Calculated properties

rev-vdW-DF2 gives the (10-10) facet of hexagonal PtScY (P-62m) (slab thickness = 18.3 Å) a theoretical Eg of 0.00 eV.
DFT-PBEsol gives the (100) facet of tetragonal Ni₄La₂P₃ (I-4m2) (slab thickness = 5.9 Å) a theoretical Eg of 0.00 eV.
HISS gives the (100) facet of orthorhombic GaNiV₄ (Cmmm) (slab thickness = 3.9 Å) a theoretical Eg of 0.00 eV.
DFT-PBEsol gives the (100) facet of orthorhombic La₂STe₂ (Cmc2₁) (slab thickness = 9.0 Å) a theoretical Eg of 1.05 eV.
HISS gives triclinic YPSe₄ (P-1) a theoretical Eg of 2.35 eV.
r²SCAN-L predicts that orthorhombic Pd₂Mg₅Sr (Immm) has a theoretical Eg of 0.00 eV.
hybrid DFT (HSE06) predicts that the (100) facet of orthorhombic Bi₇La₃ (Cmmm) (slab thickness = 9.7 Å) has a theoretical Eg of 0.00 eV.
DFT-PBEsol predicts that the (100) facet of tetragonal Ta₈Ti (I4/mmm) (slab thickness = 19.6 Å) has a theoretical Eg of 0.00 eV.
mBEEF gives monoclinic AlGa₄In (C2/m) a theoretical Eg of 0.00 eV.
hybrid DFT (HSE06) predicts that the (11-20) surface of Co3Al4 (R3m) (4.1 Å film) has a theoretical Eg of 0.00 eV.
GW (G0W0@r²SCAN) gives a nanosheet of trigonal ZnPbTe₂ (P3m1) (N = 2 layers) a theoretical Eg of 1.86 eV.
r²SCAN+rVV10 predicts that the (11-20) surface of Sr3Ni3Ga4 (R3m) (5.1 Å film) has a theoretical Eg of 0.00 eV.
HSEsol gives trigonal PbAlLaGe (P3m1) a theoretical Eg of 0.00 eV.
revTPSS predicts that a sheet of Sr2CaI6 (C2/m) (2 layers) has a theoretical Eg of 4.16 eV.
hybrid DFT (HSE06) predicts that a (110) film of LaScAgGa (about 13 Å thick, with Sn for the outermost Ga) has a theoretical Eg of 0.00 eV.
hybrid DFT (HSE06) predicts that tetragonal AlCoY₂ (P4/mmm) has a theoretical Eg of 0.00 eV.
DSH gives monoclinic Pb₃BaO₄ (Pm) a theoretical Eg of 3.41 eV.
HSEsol predicts that the (11-20) facet of hexagonal GaPdSc (P-6m2) (slab thickness = 6.5 Å) has a theoretical Eg of 0.00 eV.
hybrid DFT (HSE06) gives a (110) thin film of CuPt₃ (≈10-Å-thick layer, film plane {100} in the underlying cubic frame, outermost Pt exchanged for Ti) a theoretical Eg of 0.00 eV.
r²SCAN+D3(BJ) predicts that Au2In3 (P63/mmc) has a theoretical Eg of 0.00 eV.
hybrid DFT (HSE06) predicts that the (11-20) facet of rhombohedral CuAg₂Co (R3m) (slab thickness = 8.1 Å) has a theoretical Eg of 0.00 eV.
hybrid DFT (HSE06) predicts that tetragonal Nb₂Ti₂CN₃ (P4mm) has a theoretical Eg of 0.00 eV.
HISS gives the (11-20) facet of rhombohedral SnPb₂Mg₂S₅ (R3m) (slab thickness = 3.9 Å) a theoretical Eg of 3.33 eV.
hybrid DFT (HSE06) gives rhombohedral CdZnNi₆O₁₄ (R3) a theoretical Eg of 2.57 eV.